{"compound": "CoPt4Ni3 intermetallic", "space_group": "I4/mmm, No. 139", "system": "at 1.5 GPa", "method": "optPBE-vdW", "net spin moment [μB/atom]": 0.66}